[r2SCAN+rVV10] VNi intermetallic (space group P2_1/m), uniaxial strain ε = +0.8% along [010]: DOS near E_F (about ±0.2 eV) = 1.160 states/eV per atom, average Fermi velocity = 2.585 10⁵ m/s, total energy per atom referenced to zero strain = 0.778 meV atom⁻¹, σ (uniaxial, tension positive) = 2.601 GPa
[PBEsol+SOC] sodium hafnium arsenide Na2HfAs2 (space group P-3m1): V/N = 22.6 Å3/atom
[HSE06 hybrid DFT] Nb2Cu (space group P4/nmm): theoretical band-gap energy = 0.00 eV
[GGA-PBEsol] SrCu5 intermetallic (space group F-43m), with the lattice vectors of SrAu5 (remark: without LO-TO splitting): maximum zone-center phonon frequency (no LO-TO splitting) = 117 1/cm